First-principles data

When one additional C atom incorporated in an amorphous MoN matrix (mean of the per-cell values) is calculated with r2SCAN (remark: not checked against measurements; a most stable site has a host atom moved to another place, and a lower one may have been missed; the glass itself settled at a saddle, which makes this unsure; leaves out a cell with no converged saddle; a learned potential made the glass), the zero-point correction to the activation energy of diffusion is -0.04 eV.